SiF₄ adsorbed on the bare (111) facet of Al, molecularly adsorbed at 0.91 per nm²; r2SCAN+rVV10; min. nonbonded d(F···Al), F in adsorbate, Al in surface: 3.45 angstrom; largest-magnitude change in Si-F bond length on adsorption (signed): 0.002 angstrom